Calculated properties

Within DFT-PBEsol, a freestanding sheet of PtSe2Br2 is found to have an electron affinity of 5.0 eV.
Within BEEF-vdW, a Cd2Hg3Te5(100) slab (Imm2) (4.6 Å thin film) is found to have an electron affinity of 3.9 eV.
Within DFT-PBEsol, a MgZnS2(001) slab (Pnma) (13.7 Å thin film) is found to have an electron affinity of 3.6 eV.
a K2CdSnS4(100) slab (I-4) (14.5 Å thin film) was studied in vdW-DF2, where its electron affinity equals 4.3 eV.
Within HISS, a tripotassium vanadate(100) slab (I-42m) (8.3 Å thin film) is found to have an electron affinity of 1.9 eV.
Within DFT-HSE06, a Cd5Se3Te2(100) slab (I-4m2) (6.6 Å thin film) is found to have an electron affinity of 3.8 eV.
Within DFT-PBEsol, an Ac2S2Te(11-20) slab (P-3m1) (4.8 Å thin film) is found to have an electron affinity of 2.6 eV.
Within DFT-PBEsol, an YBiSe(100) slab (P4/nmm) (4.2 Å thin film) is found to have an electron affinity of 4.0 eV.